First-principles data

With HSE06 hybrid DFT, we obtain for the InZnCsP2(010) surface (C2/m, monoclinic) (t_film = 4.2 Å) a theoretical minimum direct band gap of 2.087 eV.
Calculations on the (100) surface of AlB2P2As (C2) (15.4 Å film) with GGA-PBEsol yield a theoretical minimum direct band gap of 0.372 eV.
With HSE12s, we obtain for the CsO(110) surface (Cmce, orthorhombic) (t_film = 10.6 Å) a theoretical minimum direct band gap of 2.127 eV.
With HSE06+D3, we obtain for a nanosheet of TaScS4 (P2/m, monoclinic) (number of layers: 3) a theoretical minimum direct band gap of 0.760 eV.